formula	case	functional	remark	result
Mg + Ir system (two neutral atoms in free space)	lowest state identified, spin-unrestricted SCF	scalar-relativistic r2SCAN	-	difference between the numbers of majority- and minority-spin electrons at 0.6 Å 1; difference between the numbers of majority- and minority-spin electrons at 0.9 Å 1; difference between the numbers of majority- and minority-spin electrons at 1 Å 1; difference between the numbers of majority- and minority-spin electrons at 1.1 Å 1; difference between the numbers of majority- and minority-spin electrons at 1.2 Å 1; difference between the numbers of majority- and minority-spin electrons at 1.3 Å 1
Ni + Ag system (two neutral atoms in free space)	lowest state identified, spin-unrestricted SCF	scalar-relativistic r2SCAN	-	difference between the numbers of majority- and minority-spin electrons at 0.3 Å 1; difference between the numbers of majority- and minority-spin electrons at 0.35 Å 1; difference between the numbers of majority- and minority-spin electrons at 0.4 Å 3; difference between the numbers of majority- and minority-spin electrons at 0.45 Å 1; difference between the numbers of majority- and minority-spin electrons at 0.5 Å 1; difference between the numbers of majority- and minority-spin electrons at 0.6 Å 1
Li + Cu system (two neutral atoms in free space)	lowest state identified, spin-unrestricted SCF	scalar-relativistic PBE0	unlike r2SCAN's	difference between the numbers of majority- and minority-spin electrons at 0.35 Å 0.00; difference between the numbers of majority- and minority-spin electrons at 0.4 Å 0.00; difference between the numbers of majority- and minority-spin electrons at 0.45 Å 0.00; difference between the numbers of majority- and minority-spin electrons at 0.5 Å 0.00
an isolated pair of neutral Hf atoms	lowest electronic state found, spin-unrestricted	scalar-relativistic ωB97M-V	unlike r2SCAN's	difference between the numbers of majority- and minority-spin electrons at 0.45 Å 2; difference between the numbers of majority- and minority-spin electrons at 0.8 Å 0.00; difference between the numbers of majority- and minority-spin electrons at 1.4 Å 2; difference between the numbers of majority- and minority-spin electrons at 1.5 Å 2; difference between the numbers of majority- and minority-spin electrons at 1.6 Å 2
Li + As system (two neutral atoms in free space)	lowest state identified, spin-unrestricted SCF	scalar-relativistic Hartree-Fock	unlike r2SCAN's	difference between the numbers of majority- and minority-spin electrons at 1.4 Å 2
B + W system (two neutral atoms in free space)	lowest state identified, spin-unrestricted SCF	scalar-relativistic Hartree-Fock	unlike r2SCAN's	difference between the numbers of majority- and minority-spin electrons at 0.6 Å 3; difference between the numbers of majority- and minority-spin electrons at 0.7 Å 3; difference between the numbers of majority- and minority-spin electrons at 1.3 Å 3; difference between the numbers of majority- and minority-spin electrons at 1.4 Å 3; difference between the numbers of majority- and minority-spin electrons at 1.5 Å 3; difference between the numbers of majority- and minority-spin electrons at 1.8 Å 5
Ne + W system (two neutral atoms in free space)	lowest state identified, spin-unrestricted SCF	scalar-relativistic Hartree-Fock	unlike r2SCAN's	difference between the numbers of majority- and minority-spin electrons at 0.7 Å 2; difference between the numbers of majority- and minority-spin electrons at 1.2 Å 4; difference between the numbers of majority- and minority-spin electrons at 1.8 Å 6
Si + Pb system (two neutral atoms in free space)	lowest state identified, spin-unrestricted SCF	scalar-relativistic r2SCAN	-	difference between the numbers of majority- and minority-spin electrons at 0.25 Å 2; difference between the numbers of majority- and minority-spin electrons at 0.3 Å 0.00; difference between the numbers of majority- and minority-spin electrons at 0.35 Å 2; difference between the numbers of majority- and minority-spin electrons at 0.4 Å 2; difference between the numbers of majority- and minority-spin electrons at 0.45 Å 2; difference between the numbers of majority- and minority-spin electrons at 0.5 Å 2
Cd + W system (two neutral atoms in free space)	lowest state identified, spin-unrestricted SCF	scalar-relativistic LDA	unlike r2SCAN's	difference between the numbers of majority- and minority-spin electrons at 1.1 Å 2; difference between the numbers of majority- and minority-spin electrons at 1.8 Å 4
H + Ge system (two neutral atoms in free space)	lowest state identified, spin-unrestricted SCF	scalar-relativistic r2SCAN	-	difference between the numbers of majority- and minority-spin electrons at 0.25 Å 3; difference between the numbers of majority- and minority-spin electrons at 0.3 Å 3; difference between the numbers of majority- and minority-spin electrons at 0.35 Å 3; difference between the numbers of majority- and minority-spin electrons at 0.4 Å 3; difference between the numbers of majority- and minority-spin electrons at 0.45 Å 3; difference between the numbers of majority- and minority-spin electrons at 0.5 Å 3
Mn + In system (two neutral atoms in free space)	lowest state identified, spin-unrestricted SCF	scalar-relativistic r2SCAN	spin-contaminated, so the true ground state's may differ	difference between the numbers of majority- and minority-spin electrons at 0.45 Å 0.00; difference between the numbers of majority- and minority-spin electrons at 0.9 Å 0.00; difference between the numbers of majority- and minority-spin electrons at 1.2 Å 2; difference between the numbers of majority- and minority-spin electrons at 1.3 Å 2; difference between the numbers of majority- and minority-spin electrons at 1.4 Å 4; difference between the numbers of majority- and minority-spin electrons at 1.5 Å 4
an isolated pair of neutral Cr and Bi atoms	lowest electronic state found, spin-unrestricted	scalar-relativistic r2SCAN	spin-contaminated, so the true ground state's may differ	difference between the numbers of majority- and minority-spin electrons at 1.1 Å 1; difference between the numbers of majority- and minority-spin electrons at 1.2 Å 3; difference between the numbers of majority- and minority-spin electrons at 1.8 Å 3; difference between the numbers of majority- and minority-spin electrons at 2 Å 3; difference between the numbers of majority- and minority-spin electrons at 2.2 Å 3; difference between the numbers of majority- and minority-spin electrons at 2.4 Å 3
an isolated pair of neutral Na and Ba atoms	lowest electronic state found, spin-unrestricted	scalar-relativistic ωB97M-V	unlike r2SCAN's	difference between the numbers of majority- and minority-spin electrons at 0.5 Å 3; difference between the numbers of majority- and minority-spin electrons at 0.9 Å 1
Cu + Br system (two neutral atoms in free space)	lowest state identified, spin-unrestricted SCF	scalar-relativistic r2SCAN	-	difference between the numbers of majority- and minority-spin electrons at 2 Å 0.00
N + Lu system (two neutral atoms in free space)	lowest state identified, spin-unrestricted SCF	scalar-relativistic PBE0	unlike r2SCAN's	difference between the numbers of majority- and minority-spin electrons at 0.2 Å 2; difference between the numbers of majority- and minority-spin electrons at 0.25 Å 2; difference between the numbers of majority- and minority-spin electrons at 0.3 Å 2; difference between the numbers of majority- and minority-spin electrons at 0.35 Å 2; difference between the numbers of majority- and minority-spin electrons at 0.4 Å 2; difference between the numbers of majority- and minority-spin electrons at 0.45 Å 2
Mg + Hf system (two neutral atoms in free space)	lowest state identified, spin-unrestricted SCF	scalar-relativistic r2SCAN	-	difference between the numbers of majority- and minority-spin electrons at 2.2 Å 4